Simulation summary

* CrZnF6 [R-3], +1.2% [0001] uniaxial strain: PBEsol+U largest atomic spin magnetic moment 1.992 μB
* ZnPb4S4Te [Imm2]: r2SCAN meta-GGA reciprocal of the direction-averaged inverse hole effective mass 0.645 m_e